{"formula": "amorphous SiO2 with 4.1 OH per nm²", "case": "O atom (in C2F3O2; bonded to C; accepting an H bond from O) of the adsorbed product of the step OH* + CF3COOH → O2CCF3* + H2O, coverage 0.69 per nm²", "xc": "HSE06 ΔSCF on r²SCAN+rVV10 geometries", "remark": "its lab check passed, but had no case like this; one small patch, and a learned potential made the glass; the surface is metastable, as it has a lower form; the product may have lower forms", "core-level O 1s binding energy (from the vacuum level of the adsorbate-free surface, calibrated to one measured line) [eV]": 538.97, "core-level O 1s binding-energy shift (relative to the substrate's own line) [eV]": 0.80}